According to DFT (r2SCAN), an O atom (neighbours Ga at 1.87 Å (which has 4 O), Zn at 2.04 Å (4 O), In at 2.18 Å (5 O), Zn at 2.23 Å (5 O)) in amorphous multicomponent oxide with In, Ga and Zn cations in a mole ratio of 1:1:4 (defect-free, quenched sample 3) (remark: not checked against measurements; a learned potential made the glass) has an O 1s binding energy shift without final-state effects, relative to the O average in the defect-free film of 0.18 eV. At the RPBE on rescaled r²SCAN geometries level, H trapped at a vacancy in V in Im-3m (remark: not checked against measurements; run without spin, though r2SCAN would give the crystal moments) shows a log10 of the vacancy concentration per host atom required to trap 50% of the H at 100 °C of -5.4, a log10 of the vacancy concentration per host atom required to trap 50% of the H at 400 °C of -3.1 and a log10 of the vacancy concentration per host atom required to trap 50% of the H at 800 °C of -2.0. According to r²SCAN+rVV10, polar orthorhombic (Pca21) ZrO₂ with Mg on 3.12% of the cation sites and compensating vacancies on 1.56% of the O sites ((111) film at +2% biaxial strain, one quasi-random Zr31MgO63 cell, single domain, axis 1 the long one and 3 along the polarization as counted from fluorite) has a clamped-ion e33 of 0.60 C/m², an internal-strain term of e33 of -1.88 C/m² and a C33 (clamped-ion) of 406 GPa. At the r²SCAN+rVV10 level, the RuO₄/monoclinic HfO₂(1̄11) adsorption system, bare surface (coverage 0.76 per nm², intact) (remark: not checked against measurements; the gap nearly closes, so it's sensitive to the cell and method) shows an adsorption energy (negative if bound) of -1.41 eV.